Simulation summary

- Mg4Zn2S3Se3 [P3m1]: hybrid DFT (HSE06) calculated smallest direct gap 3.200 eV
- tristrontium diphosphide (Sr3P2) [P-3m1]: WC calculated smallest direct gap 1.099 eV
- K2NaLiTe2 [P-4m2]: DSH calculated smallest direct gap 3.852 eV
- Zn2Ge2P3Sb [C2]: DFT (r2SCAN) calculated smallest direct gap 1.006 eV
- SrPbCd2O2S2 [P3m1], with the lattice vectors of SrPbZn2O2S2: r2SCAN+rVV10 calculated smallest direct gap 2.622 eV
- Be4Zn2S3Se3 [P3m1]: hybrid DFT (HSE06) calculated smallest direct gap 3.568 eV, hole mass (harmonic mean over directions) 0.469 m_e
- Ga3Al2P2Sb3 [R3m], sheared by +2.25% between the [11-20] and [1-100] axes: DFT (LDA) (remark: doubtful: the gap is so narrow that the bands may be crossed or inverted) calculated smallest direct gap 0.040 eV
- Rb2SnBrI3 [Immm], with the lattice vectors of Cs2SnBrI3: DD-r2SCANH+SOC calculated smallest direct gap 1.568 eV
- ScGaN2 [P4mm]: DFT (r2SCAN) calculated smallest direct gap 0.835 eV
- ZnGaPO [Pca21]: DD-PBE0 calculated smallest direct gap 1.998 eV
- Rb2LiBiCl6 [Fm-3m]: CAM-B3LYP calculated smallest direct gap 7.755 eV
- magnesium carbodiimide (MgCN2) [R-3m], sheared by +1.5% between the [11-20] and [1-100] axes: hybrid DFT (HSE06) calculated smallest direct gap 5.850 eV, energy relative to the unstrained cell 0.405 meV/atom, shear stress 0.789 GPa